lone ruthenium adatom on suspended monolayer 1H-MoSe2 with one oxygen dopant replacing an Se atom of the upper face by RPBE on r2SCAN+rVV10 geometries (remark: not checked against measurements; assumes that the spin changes freely) => through-plane migration barrier across the sheet from the deepest site 1.39 eV
TaC [Fm-3m], Ni migration by the vacancy mechanism, on C's site, paired with a vacancy of C by PBEsol on r2SCAN geometries (remark: not checked against measurements; activation energies built on it missed their lab check) => migration barrier in all three dimensions 2.78 eV, highest transition-state energy among the impurity hops, referenced to the ground-state impurity–vacancy complex 2.25 eV